Computed values

At the DFT-r2SCAN level, Ni₄Be₂Al₃ (I4/mmm) shows a volume of 10.7 Å³/atom.

According to DFT-r2SCAN, CaPb2F6 (I4/mmm) has a volume of 16.0 Å³/atom.